formula & space group & case & functional & result \\
\hline
Mg2PdGa3 (10-10) surface & P6_3/mmc & 4.5 Å film & DFT-r2SCAN & mean nearest-neighbour (NN) spacing 2.721 Å; geometric slab thickness excluding atomic radii 3.506 Å; separation of the closest pair of atoms 2.550 Å \\
NaSmSe2 (11-20) surface & R-3m & 4.2 Å film & DFT-PBEsol & mean nearest-neighbour (NN) spacing 2.775 Å; geometric slab thickness excluding atomic radii 2.242 Å; separation of the closest pair of atoms 2.748 Å \\
Ag2GeSSe2 & Cmc21 & (100) surface, 18.2 Å film & DFT-HSE06 & mean nearest-neighbour (NN) spacing 2.400 Å; geometric slab thickness excluding atomic radii 16.52 Å; separation of the closest pair of atoms 2.294 Å \\
Ti3In & Fm-3m & (110) surface, 6.9 Å film & DFT-PBEsol & mean nearest-neighbour (NN) spacing 2.760 Å \\
BaNiSn (001) surface & P2_13 & 10.3 Å film & DFT-r2SCAN & mean nearest-neighbour (NN) spacing 2.624 Å; geometric slab thickness excluding atomic radii 8.600 Å; separation of the closest pair of atoms 2.419 Å \\
ZnIn4P4S (11-20) surface & R3m & 8.2 Å film & DFT-r2SCAN & mean nearest-neighbour (NN) spacing 2.451 Å; geometric slab thickness excluding atomic radii 6.839 Å; separation of the closest pair of atoms 2.282 Å \\
Fe2GeO5 (010) surface & Cmcm & 9.8 Å film & DFT-r2SCAN & mean nearest-neighbour (NN) spacing 1.869 Å; geometric slab thickness excluding atomic radii 8.807 Å; separation of the closest pair of atoms 1.775 Å \\
MnAu2Ag6 (001) surface & C2/m & 12.1 Å film & DFT-PBEsol & mean nearest-neighbour (NN) spacing 2.790 Å; geometric slab thickness excluding atomic radii 10.02 Å; separation of the closest pair of atoms 2.737 Å \\
NiCu2Al2 (010) surface & Cm & 7.1 Å film & DFT-r2SCAN & mean nearest-neighbour (NN) spacing 2.465 Å; geometric slab thickness excluding atomic radii 5.258 Å; separation of the closest pair of atoms 2.406 Å \\
V2MoAu (110) surface & P4/mmm & 11.0 Å film & DFT-r2SCAN & mean nearest-neighbour (NN) spacing 2.568 Å; geometric slab thickness excluding atomic radii 8.889 Å; separation of the closest pair of atoms 2.483 Å \\
RuCo5Ni (11-20) surface & R3m & 5.0 Å film & DFT-r2SCAN & mean nearest-neighbour (NN) spacing 2.364 Å; geometric slab thickness excluding atomic radii 3.738 Å; separation of the closest pair of atoms 2.327 Å \\
SrCaO2 (110) surface & P4/mmm & 22.3 Å film & DFT-HSE06 & mean nearest-neighbour (NN) spacing 2.454 Å; geometric slab thickness excluding atomic radii 20.11 Å; separation of the closest pair of atoms 2.313 Å \\
zircon-type scandium orthoarsenate (110) surface & I4_1/amd & 9.5 Å film & DFT-r2SCAN & mean nearest-neighbour (NN) spacing 1.768 Å; geometric slab thickness excluding atomic radii 9.073 Å; separation of the closest pair of atoms 1.686 Å \\
TiCoAl (100) surface & I4mm & 5.6 Å film & DFT-r2SCAN & mean nearest-neighbour (NN) spacing 2.429 Å; geometric slab thickness excluding atomic radii 4.410 Å; separation of the closest pair of atoms 2.375 Å \\
CoFe (010) surface & Cmme & 5.9 Å film & DFT-PBEsol & mean nearest-neighbour (NN) spacing 2.381 Å; geometric slab thickness excluding atomic radii 4.008 Å; separation of the closest pair of atoms 2.359 Å \\
SrLa4Se5 (110) surface & I4/mmm & 9.1 Å film & DFT-r2SCAN & mean nearest-neighbour (NN) spacing 2.981 Å; geometric slab thickness excluding atomic radii 6.409 Å; separation of the closest pair of atoms 2.869 Å \\